Q: What does r²SCAN give for CrPt5 [P4/mmm]?
A: The formation energy is -0.14 eV per atom.

Q: What does rVV10 give for C1 Ga1 Lu1 Ru2 [Cmcm, No. 63] (remark: doubtful: it includes the strain energy of another functional's geometry)?
A: The formation energy is -0.31 eV per atom.